Calculated properties

| crystal | symmetry | system | experiment | functional | computed min. direct gap [eV] |
|---|---|---|---|---|---|
| LaScSi₂O₇ | C2, #5 | - | - | PBE0 | 7.493 |
| Cd₃Pb₂Se₄Te | Cm, #8 | - | - | DFT (PBE) | 1.154 |
| Pb4SSeTe2 | R3m | +3% biaxial strain in the (0001) plane, other dimensions held | - | hybrid DFT (HSE06) | 0.932 |
| TiS₂ (titanium disulfide) | P3̄m1, #164 | on the lattice of SnS2 | - | PBE+D3(BJ) | 0.264 |
| Pb₆S₅Se | P3̄m1, #164 | - | - | PBE0@PBE | 1.413 |
| GaAs (gallium arsenide) | - | - | band gap 1.42 eV (sphalerite, 298 K) | GW (G0W0 from PBE) | 0.618 |
| Sc₂O₃ (scandia) | Fdd2, #43 | - | Sc2O3 (Ia-3): band gap 6.0 eV (approximate) | DFT (PBEsol) | 2.869 |
| defect chalcopyrite CdAl₂Te₄ | - | +3% biaxial strain in the (001) plane | - | hybrid DFT (HSE06) | 2.454 |
| GeSi2N4 | Pm | -3% biaxial strain in the (100) plane | - | HSE06@PBE | 5.471 |
| BaSrZr₂O₆ | Imm2, #44 | - | - | HSE06@PBE | 5.418 |
| Mg₂SSe | P4̄m2, #115 | +1% biaxial strain in the (001) plane | - | r2SCAN+rVV10 | 3.439 |
| BaCaTi2O6 | Fm-3m | -0.75% biaxial strain in the (111) plane | - | r2SCAN+SOC | 2.227 |
| demicheleite-(Cl) (BiSCl) | Pnma | - | band gap 1.89 eV (SbSI type) | r2SCAN+D4 | 2.188 |
| Sr₂H₂ClBr | P4mm, #99 | +1.6% uniaxial strain along [100], other dimensions held | - | DFT (LDA) | 3.734 |
| ScGaB₂N₄ | P4̄2m, #111 | - | - | DFT (PBE) | 2.605 |
| ZnTe | P63mc | - | ZnTe (F-43m): band gap 2.26 eV (298 K) | DFT (PBE) | 1.367 |